## MoSi2(110) surface step Si3H8(a) → SiH3SiHSiH3(a) + H(a) (tetragonal phase, Mo/Si-terminated)
rev-vdW-DF2 results
remark: it probably has a faster way to split
Si-H distance in the transition state (breaking bond): 2.60 Å
magnitude of the transition state's imaginary frequency (rigid slab): 200 cm-1
net Bader charge on the adsorbate in the transition state: -0.74 e
zero-point correction to the forward barrier: -0.03 eV

## SiH(CH3)3* → Si(CH3)3* + H* on Ru(0001) with 3.1 Me-amd per nm², 1.59 nm² cell, Me-amd: N,N'-dimethylacetamidinate
rev-vdW-DF2 results
remark: the barrier may be too high, as the path starts above the reactants' lowest state
Si-H distance in the transition state (breaking bond): 1.69 Å
magnitude of the transition state's imaginary frequency (rigid slab): 125 cm-1
net Bader charge on the adsorbate in the transition state: -0.11 e
zero-point correction to the forward barrier: 0.02 eV

## surface reaction SiH2_ads → SiH_ads + H_ads on Ti5Si3(0001), Si/Ti termination
rev-vdW-DF2 results
remark: the program warned about an electronic state; the barrier may be too low, as DFT didn't follow the whole path
Si-H distance in the transition state (breaking bond): 2.12 Å
magnitude of the transition state's imaginary frequency (rigid slab): 309 cm-1
net Bader charge on the adsorbate in the transition state: -0.98 e
zero-point correction to the forward barrier: -0.07 eV

## reaction SiH2I2* → SiHI2* + H* on Si-terminated CoSi2(111) precovered with 2.7 Me-amd per nm², 1.49 nm² cell, Me-amd: N,N'-dimethylacetamidinate
rev-vdW-DF2 results
remark: the layer has a lower arrangement that the search missed; the barrier may be too low, as DFT didn't follow the whole path
Si-H distance in the transition state (breaking bond): 1.68 Å
magnitude of the transition state's imaginary frequency (rigid slab): 204 cm-1
net Bader charge on the adsorbate in the transition state: -0.52 e
zero-point correction to the forward barrier: -0.08 eV

## elementary step SiH2I2* → SiHI2* + H* on CoSi(100) (Co/Si termination) precovered with 1.9 cyclopentadienyl (Cp) per nm², surface cell area 1.56 nm²
rev-vdW-DF2 results
Si-H distance in the transition state (breaking bond): 2.59 Å
magnitude of the transition state's imaginary frequency (rigid slab): 429 cm-1
net Bader charge on the adsorbate in the transition state: -0.34 e
zero-point correction to the forward barrier: -0.06 eV

## SiH3CH3* dissociation to SiH2CH3* and H* on C54-phase TiSi2(131) with mixed Si/Ti termination (indexed with a < b < c)
rev-vdW-DF2 results
Si-H distance in the transition state (breaking bond): 2.03 Å
magnitude of the transition state's imaginary frequency (rigid slab): 363 cm-1
net Bader charge on the adsorbate in the transition state: -0.67 e
zero-point correction to the forward barrier: -0.05 eV

## elementary step SiH3CH3* → SiH2CH3* + H* on the F-precovered (5.1 per nm²) Si-terminated IrSi(011) surface, axes b < a < c, surface cell area 1.57 nm²
rev-vdW-DF2 results
Si-H distance in the transition state (breaking bond): 1.71 Å
magnitude of the transition state's imaginary frequency (rigid slab): 71 cm-1
net Bader charge on the adsorbate in the transition state: 0.28 e
zero-point correction to the forward barrier: 0.00 eV

## reaction SiH2I2* → SiHI2* + H* on Si-terminated MnP-type RhSi(011) (axes b < a < c) precovered with 4.4 CH2CHCH2 per nm², surface cell area 1.58 nm²
rev-vdW-DF2 results
remark: the barrier may be too low, as DFT didn't follow the whole path
Si-H distance in the transition state (breaking bond): 2.10 Å
magnitude of the transition state's imaginary frequency (rigid slab): 578 cm-1
net Bader charge on the adsorbate in the transition state: -0.30 e
zero-point correction to the forward barrier: -0.13 eV